Computed values

formula & space group & case & method & softest optical mode frequency at q = 0 (negative if unstable) [cm⁻¹] \\
\hline
BaSrGe$_2$O$_6$ & Fm$\bar{3}$m & - & PBEsol & 71.45 \\
MgCd$_3$S$_3$Se & P3m1 & under biaxial strain of -1.2% in the (0001) plane & PBEsol & 30.26 \\